formula  symmetry  functional  bandwidth of hyperbolic dispersion [eV]  average imaginary part of the interband relative permittivity (800–2500 nm)
monoclinic Y<sub>4</sub>GePTe<sub>2</sub>  P2/m  r2SCAN+rVV10  0.09  2.1
tetragonal Zr<sub>12</sub>TaIn<sub>3</sub>  P4/mmm  r2SCAN  0.00  53
tetragonal Sr<sub>2</sub>MgCu<sub>3</sub>Ga<sub>4</sub>  P-4m2  r2SCAN  0.00  32
orthorhombic Sr<sub>2</sub>BiTe  Cmcm  r2SCAN+rVV10  0.74  1.7
rhombohedral CaLa<sub>4</sub>Y<sub>3</sub>Se<sub>8</sub>  R-3m  r2SCAN+rVV10  0.00  5.7
monoclinic ScZr<sub>5</sub>C<sub>6</sub>  C2/m  r2SCAN  0.00  25
hexagonal SrCu<sub>3</sub>S<sub>3</sub>  P6<sub>3</sub>/m  r2SCAN  0.28  6.6
V6CrFe2  P-3m1  r2SCAN  0.00  59
tetragonal ordered Ba<sub>0.25</sub>Ca<sub>0.75</sub>Au  P4/mmm  r2SCAN  0.00  16
orthorhombic FeCoNiIr  Pmmm  r2SCAN  0.00  36
orthorhombic Ta<sub>3</sub>Ru  Immm  r2SCAN  0.00  46
orthorhombic AgRuO<sub>3</sub>  Pmmm  r2SCAN  0.66  16
Y2Au6Zn  P-3m1  r2SCAN  0.00  49
monoclinic Ca<sub>3</sub>Ag<sub>2</sub>Zn<sub>4</sub>  C2/m  r2SCAN  0.00  39
orthorhombic LuNiGa  Pnma  r2SCAN  0.00  40
tetragonal Ag<sub>2</sub>CuAl  P4mm  r2SCAN  0.00  30